DFT results

We ran HSE on KP3 in P1 and found that its computed least direct gap is 2.57 eV, its density is 1.83 g/cm³ and its energy above competing phases is 25 meV/atom.